First-principles data

With TPSS, we obtain for Rb$_{2}$PtH$_{6}$ (rubidium platinum hydride) (Fm$\bar{3}$m) (remark: doubtful: it includes the strain energy of another functional's geometry) an energy of formation of -0.34 eV per atom.
With PET-OMat-S (machine-learned potential), we obtain for a neutral Zr-on-Al antisite defect ($\mathrm{Zr_{Al}}$) in Zr$_{5}$AlSb$_{3}$ (zirconium aluminum antimonide) (P6$_{3}$/mcm) (supercell size: 36 atoms, reference: pure elements) a defect formation energy of 2.45 eV.
Calculations on YZr$_{4}$N$_{4}$ (yttrium zirconium nitride) (I4/m) with WC (remark: doubtful: it includes the strain energy of another functional's geometry) yield an energy of formation of -1.95 eV per atom.
With DFT (PBEsol), we obtain for a neutral Rh-on-Ge antisite in Mn2Rh3Ge (P-3m1) (36-atom cell) a density of states within about 0.4 eV of the Fermi level of 0.665 states/eV per atom, a spin polarisation near the Fermi level of 50.59 %, a net spin moment of the cell of 50.22 μB and a largest spin moment on one atom of 3.519 μB.
Calculations on a sheet of Pt3SeS5 (Cm) (1 layer) with r2SCAN+D3(BJ) (remark: doubtful) yield a mean electron mass of 0.39 electron masses.
With r2SCAN meta-GGA, we obtain for an intermetallic Ta$_{5}$Rh$_{4}$Pd(110) slab (P4/mmm) (d$_{slab}$ = 8.0 Å) a mean distance to the nearest neighbour of 2.655 Å, a distance between the film's outermost nuclei of 5.989 Å and a shortest distance between two atoms of 2.530 Å.
Calculations on Ge replacing Be ($\mathrm{Ge_{Be}}$) in wurtzite BeO (P6$_{3}$mc) (1 in every 36 substituted) with HSE06 hybrid DFT yield a lattice constant a of 2.705 Å, a lattice constant c of 4.431 Å, a mean distance from the doped site to its 4 nearest neighbours of 2.021 Å and a change in volume per atom of 3.115 %.
Calculations on Sn substituting for Pd (site 1 of 2) in D022 NbPd3 (I4/mmm) (1 in 27) with SCAN+rVV10 yield a density of states within about 0.4 eV of the Fermi level of 0.469 states/eV per atom.
With HSE06 hybrid DFT, we obtain for the (100) surface of Cs2HgClBr3 (Immm) (8.2 Å film) an electron affinity of 3.45 eV.
Calculations on VNi2Ga (Fm-3m) with r2SCAN meta-GGA yield a density of states within about 0.4 eV of the Fermi level of 0.871 states/eV per atom.
With HISS, we obtain for Mg replacing Si ($\mathrm{Mg_{Si}}$) in Fe$_{5}$B$_{2}$Si (I4/mcm) (1 in every 4 substituted) (remark: doubtful: the cells may be in different spin or electronic states, so their differences needn't come from the stated change) a density of states within about 0.4 eV of the Fermi level of 0.217 states/eV per atom, a spin polarisation near the Fermi level of -14.93 %, a net spin moment of the cell of 51.33 μB and a largest spin moment on one atom of 2.930 μB.
Calculations on an intermetallic CoNi$_{4}$(001) slab (I4/m) (d$_{slab}$ = 5.2 Å) with DFT-LDA yield a density of states within about 0.2 eV of the Fermi level of 1.522 states/eV per atom, a spin polarisation near the Fermi level of -71.45 % and a largest spin moment on one atom of 1.884 μB.
Calculations on an intermetallic Mg$_{4}$Co(001) slab (C2/c) (d$_{slab}$ = 11.7 Å) with LDA+SOC (remark: doubtful: it includes the strain energy of another functional's geometry) yield a surface energy of 0.91 J/m².
With MS1, we obtain for chalcopyrite ZnSnAs$_{2}$ a calculated gap between filled and empty levels of 0.111 eV.
With GW (G0W0@r2SCAN), we obtain for SeO$_{2}$ (Pmc2$_{1}$) a calculated widest gap near the Fermi level of 5.153 eV and a calculated gap between filled and empty levels of 5.153 eV.
Calculations on intermetallic HfZr$_{2}$In (P4/mmm) with vdW-DF-cx yield a calculated band gap of 0.00 eV.
With PET-OMat-S (machine-learned potential), we obtain for a neutral Si vacancy in AuCu2SiS4 (I-42m) (32-atom cell, from the pure elements) a defect formation energy of 3.71 eV.
With HSE06 hybrid DFT, we obtain for Au replacing Cd ($\mathrm{Au_{Cd}}$) (site 1 of 3) in Cd$_{3}$Zn$_{2}$S$_{4}$Te (C2) (1 in every 9 substituted) (remark: doubtful: a missing or small moment may come from starting with too little spin, or none) a net spin moment of the cell of 0.000 μB and a largest spin moment on one atom of 0.000 μB.
With HSE06 hybrid DFT, we obtain for Ag replacing Mg ($\mathrm{Ag_{Mg}}$) in wurtzite-stannite MgCu$_{2}$SiS$_{4}$ (1 in every 4 substituted) a calculated widest gap near the Fermi level of 2.996 eV and a calculated gap between filled and empty levels of 0.000 eV. Measurements on undoped MgCu2SiS4 (orthorhombic, Pmn21) find a band gap of 3.2 eV.
Calculations on Cr replacing P ($\mathrm{Cr_{P}}$) in chalcopyrite-type CuPN$_{2}$ (1 in every 8 substituted) with r2SCAN+rVV10 yield a substitution energy of 0.03 eV.
Calculations on an intermetallic Ca$_{6}$Pt$_{5}$Au(001) slab (Immm) (d$_{slab}$ = 7.3 Å) with DFT (PBEsol) (remark: doubtful) yield a density of states within about 0.2 eV of the Fermi level of 0.296 states/eV per atom.
Calculations on an intermetallic Sr$_{2}$Pt$_{3}$Zn$_{6}$(10$\bar{1}$0) slab (P$\bar{6}$2m) (d$_{slab}$ = 13.3 Å) with SG4 yield a calculated band gap of 0.00 eV.
Calculations on intermetallic Ba$_{8}$Cu$_{3}$Au$_{3}$Zn$_{2}$ (Fmm2) with DFT-LDA yield a density of states within about 0.4 eV of the Fermi level of 0.759 states/eV per atom.
With HSE06 hybrid DFT, we obtain for Bi replacing Cd ($\mathrm{Bi_{Cd}}$) (site 1 of 3) in Cd$_{2}$ZnTe$_{3}$ (cadmium zinc telluride) (C2) (25% Bi substitution) a calculated widest gap near the Fermi level of 0.870 eV and a calculated gap between filled and empty levels of 0.000 eV.